DFT results

At the DFT (r2SCAN) level, a (110) slab of Ni2PdFe2Mn in P4/mmm, #123 (film 3.7 angstroms in thickness) shows a net magnetization of 2.10 μB/atom.

At the hybrid DFT (HSE06) level, the (11-20) surface of CuFeSb in R3m (6.1 Å film) (remark: doubtful: the cells may differ in a second way, such as a distortion that only some of them made, so their differences needn't come from the stated change) shows a net magnetization of 1.00 μB/atom.

According to r2SCAN-L, VTiO4 in I41md, #109 has a net magnetization of 0.17 μB/atom.

At the hybrid DFT (HSE06) level, a (110) slab of Zn3Pd2Ti in P4mm, #99 (film 9.0 angstroms in thickness) shows a net magnetization of 0.16 μB/atom.

At the hybrid DFT (HSE06) level, a (100) slab of Fe7Si in I4/mmm, #139 (film 5.9 angstroms in thickness) shows a net magnetization of 2.44 μB/atom.

At the optB88-vdW level, UPdIn in P-62m shows a net magnetization of 0.78 μB/atom. Experiment gives it a saturation moment per atom of 0.1 μB (ZrNiAl type, single crystal, square-up +-++- structure below 8.5 K, neutron diffraction).

According to hybrid DFT (HSE06), EuCuGa3 in I4mm (remark: not the ground state) has a net magnetization of 1.41 μB/atom.

According to DFT (LDA), iron sesquioxide in R-3c, #167 (remark: doubtful: the run may have ended in a false, metastable or unconverged electronic or spin state) has a net magnetization of 0.40 μB/atom. Experiment gives it a saturation moment per atom of 0.002 μB (α (hematite), in a saturating field, along perpendicular to [111], weak ferromagnetic moment of canted antiferromagnet).

According to DFT-PBEsol, a (100) slab of ZnMnCr2F8 in C2/m, #12 (film 6.8 angstroms in thickness) (remark: not the ground state) has a net magnetization of 1.07 μB/atom.

According to HSE12s, a (001) slab of SnCr4S8 in F-43m, #216 (film 10.0 angstroms in thickness) has a net magnetization of 0.92 μB/atom.

According to GAM, a (100) slab of SnPd2U2 in P4/mbm, #127 (film 7.4 angstroms in thickness) has a net magnetization of 1.31 μB/atom.

According to PBEsol+SOC, the (110) surface of HoOH in F-43m (3.7 Å film) has a net magnetization of 1.29 μB/atom.